Calculated properties

At the LDA level, the neutral V(Ni) defect (4-fold site) in tetragonal Ca2Ni3CuGa4 (P-4m2) (supercell size: 30 atoms, reference: pure elements) (remark: doubtful: it includes the strain energy of another functional's geometry) shows a formation energy E_f of 0.79 eV.
According to HSE12s, hexagonal Hf5Si3 (P63/mcm) has a near-Fermi-level density of states (DOS, window half-width ≈ 0.4 eV) of 0.372 states/eV per atom.
At the HSE06 level, tetragonal IrCuZnGa (I-4m2) shows a near-Fermi-level density of states (DOS, window half-width ≈ 0.2 eV) of 0.234 states/eV per atom and a mean Fermi velocity ⟨vF⟩ of 9.167 10⁵ m/s.
According to rev-vdW-DF2, orthorhombic TaPdTe5 (Cmcm) has an E_form of -0.31 eV atom⁻¹.
According to AM05, the Sb(Si) defect (site 1 of 2) in orthorhombic SrCaAuSi3 (Fmmm) (site fraction 1/12) has a near-Fermi-level density of states (DOS, window half-width ≈ 0.4 eV) of 0.255 states/eV per atom.
At the PBEsol level, the trigonal Ca2Ni3CuSi2(11-20) surface (P3m1) (6.0 Å thick film) shows a calculated Eg of 0.00 eV.
According to rVV10, the neutral Li(i) defect in hexagonal LaHCl2 (P63/mmc) (supercell of 32 atoms) has a calculated max. energy gap near EF of 4.080 eV and a calculated energy gap between occupied and unoccupied states of 0.000 eV.
According to EAM (force field), the tetragonal ZrW4Mo5(101) surface (P4/mmm) (9.3 Å thick film) has a surface formation energy of 2.68 J/m2.
At the r2SCAN+rVV10 level, the Mo(V) defect (8-fold site) in hexagonal V5CAs3 (P63/mcm) (site fraction 1/20) (remark: doubtful: it includes the strain energy of another functional's geometry) shows a ΔE_sub of 1.07 eV.
At the r²SCAN level, the P(O) defect (site 2 of 2) in 6H-BaRuO3 (site fraction 1/18) shows a ΔE_sub of 4.43 eV.
At the optB86b-vdW level, the neutral V(N) defect (next to 2 Mg, 3 Sc and 1 Ta) in monoclinic MgSc2TaN4 (P2/m) (supercell of 32 atoms) shows a near-Fermi-level density of states (DOS, window half-width ≈ 0.4 eV) of 0.196 states/eV per atom.
According to r2SCAN+SOC, the orthorhombic TaNb2Ru5(100) surface (Pbam) (10.8 Å thick film) (remark: doubtful: it includes the strain energy of another functional's geometry) has a surface formation energy of 2.99 J/m2.
At the HSE06 level, the Au(Cd) defect (site 2 of 3) in trigonal MgCd7O8 (P3m1) (site fraction 1/21) (remark: doubtful: it includes the strain energy of another functional's geometry) shows a ΔE_sub of 3.64 eV.
At the PBEsol level, orthorhombic MnCoAlB2 (Amm2) (remark: without LO-TO splitting) shows a maximum zone-center phonon frequency (no LO-TO splitting) of 900 cm^-1.
According to HSE06, rhombohedral Hf2IrAl3 (R-3m) has a near-Fermi-level density of states (DOS, window half-width ≈ 0.4 eV) of 0.438 states/eV per atom.
At the r²SCAN level, the rhombohedral FeCo4Ni3(11-20) surface (R3m) (3.7 Å thick film) shows an electron work function of 4.21 eV.